Simulation summary

Calculations on the etch step CF3I(g) → CF2 (near the surface, with no covalent bond to it) + F (on 1 Si) + I (on 1 C and 1 Si) (CF3I breaking its C-I bond) on bare 4H-SiC (11-20) slab (lateral cell area of 1.07 nm²) with RPBE//r²SCAN+rVV10 (remark: not checked against measurements) yield an E_ads before reaction (negative = bound) of -0.28 eV and a product energy with respect to the separated reactants of -0.68 eV.

With HSE06 on r²SCAN geometries, we obtain for cubic BN (F-43m) doped with Si on 1.56% of the B sites (1.3×10²¹ cm⁻³) (neutral dopants arranged periodically, fixed undoped r2SCAN cell, without spin-orbit interaction) (remark: not checked against measurements) an ε_F − ε_c for rigid undoped-host bands at matched electron concentration of 0.494 eV and a Fermi-level DOS of the undoped crystal in the rigid-band approximation (RBA) at the same electron density n of 4.2e+21 per eV per cm³.

With DFT (r2SCAN), we obtain for the 12 O atoms (those within 4 Å of the defect) at an O vacancy (charge +2; the missing O was bonded to 1 In and 3 Zn; nearest metals Zn at 1.8 Å, In at 2.5 Å, Zn at 2.5 Å, Zn at 2.6 Å and In at 3.3 Å) in amorphous In-Zn-O with In:Zn = 1:2 (remark: not checked against measurements; a learned potential made the glass; includes a lasting rearrangement of the glass; without the cell's charged background, about 0.2 eV higher per unit of positive charge) a mean initial-state ΔE_B(O 1s) relative to the same atoms with no defect of 0.11 eV.

With rev-vdW-DF2, we obtain for the band of the C-C stretch of CH bonded to two C, Mo and Pt (mixed with the bend of CH bonded to two C and three Mo; skeletal bend at CH bonded to two C and three Mo; the lower in wavenumber of 2 such; one mode per cell) at the reacting site after the step Pt(MeCp)Me3 → Pt(MeCp)Me2* + Me* on uncovered (110) face of molybdenum (lateral cell size 1.1 nm²) (remark: such values missed their lab check in r2SCAN+rVV10; other bonds also changed, which the equation doesn't show; the product may have lower forms) a harm. freq. of 751 cm-1.

Calculations on a surface Zr atom (bonded to 8 O; 1.9 Å below the adsorbate-free surface's top heavy atom) beside intact adsorbed Si(OEt)4 on OH-terminated m-ZrO2(-111) (4.5 bridging OH nm⁻²) (adsorption density 0.75 nm⁻²) with r²SCAN on r²SCAN+rVV10 geometries (remark: a bond of the surface opens) yield an initial-state Bader charge of Zr (no core hole) of 2.67 e and a q_Bader(Zr) with the core hole (hole charge included) of 2.71 e.

Calculations on an O atom (bonded to 2 Ga and 1 Zn at 1.89 to 1.94 Å) in amorphous In-Ga-Zn oxide (In:Ga:Zn = 1:3:6) (defect-free, quenched sample 6) with HSE06 on r²SCAN geometries (remark: such values missed their lab check; a learned potential made the glass) yield a ¹⁷O quadrupolar coupling constant C_Q of 5.65 MHz.

With HSE06-D3(BJ)//r²SCAN+rVV10, we obtain for the reaction O-GaCl2* + H2O → O-GaCl(OH)* + HCl (co-reactant's ligand exchange; following O-H* + GaCl3 → O-GaCl2* + HCl; the grafted Ga is bonded to one O and one OH of the surface) on hydroxylated bixbyite In2O3(111), OH_br density = 3.4 nm⁻² (br = bridging) (1.78 nm² slab cell) (remark: r2SCAN+rVV10 missed its lab check on barriers; a lower path may exist; the barrier may be largely the molecule's release from another site) an activation barrier relative to the adsorbed state of 1.41 eV, a transition-state energy relative to the separated reactants of 0.38 eV, a reverse reaction barrier measured from an intermediate of 0.18 eV and an energetic span δE, max(E_j − E_i) with state j after state i, desorption included of 1.75 eV.

With HSE06 ΔSCF on r²SCAN+rVV10 geometries, we obtain for a surface Ti atom (bonded to 5 O, and to O of the adsorbate; 1.3 Å below the adsorbate-free surface's top heavy atom; one of 2 alike) beside reacted hexafluoroacetylacetone (enol) (split into C5HF6O2 (on Ti) and H (on O)) on TiO2(110) (rutile, clean surface) (adsorption density 0.87 nm⁻²) (remark: its lab check passed, but had no case like this; its calibration, in a metal, may not carry over; other products may be lower; less sure, as electrons probably drifted into a level that the hole pulls down; less sure for a transition metal in a compound) a Ti 2p3/2 binding energy (referenced to the vacuum level of the adsorbate-free surface, calibrated to one measured line) of 464.33 eV.

With harmonic transition-state theory on r²SCAN+rVV10//rev-vdW-DF2, we obtain for the reaction Ru(MeCp)2* → Ru(cyclo[C(CH2)CHCHCHCH])(MeCp)* + H* on Ru(0001) precovered with 1.3 (MeCp) per nm² (simulation cell of 1.59 nm² in the surface plane) (remark: the same calculation in rev-vdW-DF2 missed its lab check on clean surfaces' barriers; any barrier to entering the layer is left out; may be too fast, as any rise to the separated fragments isn't counted) a log₁₀ of the reaction probability per gas-surface collision at 300 °C, without blocking by the layer of 0.0.

Calculations on the reaction SiH2Cl2(g) → SiHCl2* + H* (dissociative adsorption) at the two atoms of one dimer (bare Si and bare Si) on bare Si(001)-2×1 surface with one As atom buried just below the reaction site (2.36 nm² slab cell) with transition-state theory on rev-vdW-DF2//r²SCAN+rVV10 (remark: r2SCAN+rVV10 missed its lab check on barriers) yield a log10[k(800 °C)/s⁻¹], starting from the adsorbed state of 10.1 and a log10[k(1000 °C)/s⁻¹], starting from the adsorbed state of 10.4.

Calculations on substitutional Mn on the Hf site in hafnon (HfSiO4) (charge 0, spin 3/2, about C2v symmetry, nucleus: Si with 4 O at 1.63 to 1.64 Å, 3.68 Å from the atom with the most spin, mean of 2 alike) with r²SCAN on HSE06 geometries yield a N↑ − N↓ in the atom's Voronoi cell of 0.004 electrons.

With DFT (r2SCAN), we obtain for interstitial N at the metastable form of the coincidence interface of RuAl(110) with O-terminated α-quartz SiO2(0001) (one solute atom per 1.26 nm², matched at 10:6 surface cells, rotated by 0°, SiO2 strained by 1.1% and -1%) (remark: this method missed its lab check; an idealized interface, with no sites tried inside the SiO2; the partner has distorted; the clean interface may be only metastable; may not be fully relaxed; the host has moments that may be an artifact; the interface was relaxed in a higher electronic state; the conductor would break within itself first; the fracture surfaces are metastable; the bare oxygen-rich face may have a lower form) a change in ideal work of separation per segregant atom, Rice-Wang thermodynamic model, segregant on the RuAl fracture surface (negative if embrittling) of 0.07 eV and a shift in the work of separation per unit interface area due to segregation, for cleavage leaving the solute on RuAl of 0.01 J/m².